{"compound": "bare RuO2(110)", "system": "etch step *OH + *OH → *O + H2O(g) (H2O forming from OH and a neighbouring OH; once the site has reacted with 2 HBr), 1.18 nm² cell", "method": "r2SCAN+rVV10", "remark": "r2SCAN+rVV10's magnetism here may be an artefact", "O-H separation at the saddle point (bond formed in the reaction) [Å]": 1.31, "r(O-H) at the TS, bond broken [Å]": 1.20, "O-Ru distance at the transition state, a bond that the reaction breaks, shorter of two [Å]": 2.06, "O-Ru distance at the transition state, a bond that the reaction breaks, longer of two [Å]": 3.08, "ν_imag of the transition state (lower bound) [cm⁻¹]": 1424}
{"compound": "bare (0001) face of hexagonal-phase La₂O₃", "system": "etch step *OH + *OH → *O + H2O(g) (H2O forming from OH and a neighbouring OH; once the site has reacted with 2 HCl), 1.20 nm² surface cell", "method": "r2SCAN+rVV10", "remark": "other bonds change too", "O-H distance at the transition state (a bond that the reaction forms) [Å]": 1.12, "scissile O–H bond length in the transition structure [Å]": 1.29, "O-La distance at the transition state (a bond that the reaction breaks, shortest of 3) [Å]": 3.01, "O-La distance at the transition state (a bond that the reaction breaks, longest of 3) [Å]": 5.52, "transition-state imaginary frequency ν‡ (lower limit) [cm⁻¹]": 235}